## ZnCdGeO4 (No. 74), Hg substituting for Zn, 1 out of 4
OFR2 results
computed largest gap near EF: 0.262 eV
computed HOMO-LUMO gap: 0.262 eV

## ordered CdS0.125Te0.875 (No. 38), neutral Te vacancy (site 1 of 4), 32-atom host supercell
DFT-HSE06 results
computed largest gap near EF: 1.427 eV
computed HOMO-LUMO gap: 1.427 eV

## In2CdO4 (No. 141)
vdW-DF3-opt2 results
computed largest gap near EF: 0.903 eV
computed HOMO-LUMO gap: 0.903 eV

## Al3Ga3P4As2 (No. 115), In substituting for Ga (next to 4 As), 1 out of 12
DFT-HSE06 results
computed largest gap near EF: 2.069 eV
computed HOMO-LUMO gap: 2.069 eV

## AlGa3In2Sb6 (No. 115)
DFT-HSE06 results
computed largest gap near EF: 0.613 eV
computed HOMO-LUMO gap: 0.613 eV

## Sc2I3 (No. 12), Ti substituting for Sc (4-fold site), x_Ti = 12.5%
r²SCANh results
computed largest gap near EF: 0.943 eV
computed HOMO-LUMO gap: 0.943 eV
cell spin magnetic moment: 1 μ_B
highest spin magnetic moment among all atomic sites: 1.289 μ_B

## Zn5MgS5Te (No. 156)
DFT (LDA) results
computed largest gap near EF: 0.301 eV
computed HOMO-LUMO gap: 0.301 eV

## Au2K3RbP2 (No. 6), neutral Rb vacancy, 32-atom host supercell
DFT-HSE06 results
computed largest gap near EF: 1.422 eV
computed HOMO-LUMO gap: 0.000 eV

## Al5InP6 (No. 21), neutral In self-interstitial, 24-atom host supercell
DFT-HSE06 results
computed largest gap near EF: 0.737 eV
computed HOMO-LUMO gap: 0.000 eV

## half-Heusler IrHfSb, Y substituting for Hf, 1 out of 16
BEEF-vdW results
computed largest gap near EF: 0.986 eV
computed HOMO-LUMO gap: 0.000 eV

## TiS2 (No. 141), Te substituting for Ti, 1 out of 8
GFN1-xTB (tight binding) results
computed largest gap near EF: 0.201 eV
computed HOMO-LUMO gap: 0.201 eV
experiment: undoped TiS2 (C6 (CdI2 type), P-3m1): optical gap = 0.7 eV (298 K, near-stoichiometric, slightly Ti-rich)

## ordered In0.5Al0.5N (No. 25), Si substituting for In (site 1 of 2), 1 out of 12
DFT-HSE06 results
computed largest gap near EF: 1.997 eV
computed HOMO-LUMO gap: 0.000 eV
experiment: In0.5Al0.5N (alloy, wurtzite, P63mc): optical gap = 2.56 eV (film, sputtered on sapphire, degenerate n-type 10^20-10^21 cm-3, Burstein-Moss shifted)

## Cd2SnO4 (Pbam), Ca substituting for Sn, 1 in 4
r²SCAN0 results
remark: doubtful
computed largest gap near EF: 1.352 eV

## AlGa7P4As4 (No. 160), neutral As vacancy (site 1 of 4), 48-atom host supercell
DFT-HSE06 results
remark: doubtful
computed largest gap near EF: 0.534 eV
cell spin magnetic moment: 1 μ_B
highest spin magnetic moment among all atomic sites: 0.128 μ_B

## GaNa5Ge2 (No. 11), neutral Ga antisite on the Na site (12-fold site), 32-atom host supercell
DD-r²SCANH+SOC results
computed largest gap near EF: 0.299 eV
computed HOMO-LUMO gap: 0.299 eV

## SnGeO4 (Cmmm), Al substituting for Sn, 25% Al
r²SCAN0 results
remark: doubtful: the moment doesn't fit the electron count, so bands are partly filled on this k-mesh
computed largest gap near EF: 3.302 eV
computed HOMO-LUMO gap: 0.000 eV
cell spin magnetic moment: 0.750 μ_B
highest spin magnetic moment among all atomic sites: 0.169 μ_B

## ordered BeSe0.5Te0.5 (No. 115)
LC-ωPBE results
computed largest gap near EF: 6.891 eV
computed HOMO-LUMO gap: 6.891 eV

## Sb2AsSe2 (No. 12), Bi substituting for Sb (3-fold site), 1 out of 12
HSEsol results
computed largest gap near EF: 0.252 eV
computed HOMO-LUMO gap: 0.252 eV

## VB2F8 (No. 12)
HSE12s results
remark: doubtful
computed largest gap near EF: 6.370 eV

## BaB6 (No. 221)
DFT-HSE06 results
computed largest gap near EF: 0.422 eV
computed HOMO-LUMO gap: 0.422 eV

## ordered Hg0.25Zn0.75S (No. 31), Cd substituting for Zn (site 1 of 2), 1 out of 12
DD-r²SCANH results
computed largest gap near EF: 2.717 eV
computed HOMO-LUMO gap: 2.717 eV

## SnTiSe4 (No. 13), Te substituting for Se (next to 2 Sn and 1 Ti), x_Te = 6.25%
M08-HX results
computed largest gap near EF: 2.714 eV
computed HOMO-LUMO gap: 2.714 eV

## MnNaSi2O6 (No. 15)
DFT-HSE06 results
computed largest gap near EF: 3.024 eV
computed HOMO-LUMO gap: 3.024 eV
highest spin magnetic moment among all atomic sites: 3.483 μ_B

## Zn2CdS3 (No. 160), Sb substituting for Zn (site 1 of 2), 1 out of 8
DFT-HSE06 results
computed largest gap near EF: 0.529 eV
computed HOMO-LUMO gap: 0.516 eV
cell spin magnetic moment: 1 μ_B
highest spin magnetic moment among all atomic sites: 0.347 μ_B